Compound & Space group & Case & Functional & Remark & Surface energy [J m⁻²] \\
\hline
orthorhombic CsAu$_3$Ga$_2$ & #62 & (101)-oriented surface & DFT (r2SCAN) & - & 0.50 \\
InCr(BO3)2 & R-3 & (10-14) surface & r²SCAN+U & - & 1.06 \\
AgZnGaTe3 & I-42d & (110) surface & DFT (r2SCAN) & - & 0.28 \\
monoclinic YIn$_3$N$_4$ & #8 & (31$\bar{3}$)-oriented surface & DFT (r2SCAN) & - & 1.38 \\
orthorhombic MgSiAsP & #24 & (110)-oriented surface & DFT (r2SCAN) & - & 0.81 \\
MnIrSi & Pnma & (100) surface & DFT (r2SCAN) & - & 1.92 \\
cubic lithium hexaboride (LiB$_6$) & #221 & (100)-oriented surface & DFT (r2SCAN) & perhaps lowered by a distortion & 1.30 \\
orthorhombic Dy$_3$GaS$_6$ & #36 & (131)-oriented surface & DFT (r2SCAN) & - & 0.70 \\
YIr2Ga2 & P4/nmm & (113) surface & DFT (r2SCAN) & - & 1.59 \\
orthorhombic AgMg$_2$GaTe$_4$ & #31 & (100)-oriented surface & r²SCAN+rVV10 & - & 0.40 \\
rhombohedral Mg$_3$Rh$_4$Cd & #166 & (0001)-oriented surface & DFT (r2SCAN) & - & 1.81 \\
AlN & F-43m & (331) surface & DFT (r2SCAN) & may be polar & 3.30 \\
trigonal Au$_4$In$_3$Pb$_3$ & #156 & (0001)-oriented surface & DFT (r2SCAN) & - & 0.53 \\
Zr4N & Cmce & (221) surface & r²SCAN+rVV10 & - & 2.09 \\
orthorhombic Y$_2$Ga & #62 & (011)-oriented surface & r²SCAN+rVV10 & - & 1.41 \\
orthorhombic scandium digermanide (ScGe$_2$) & #63 & (111)-oriented surface & DFT-LDA & - & 1.25 \\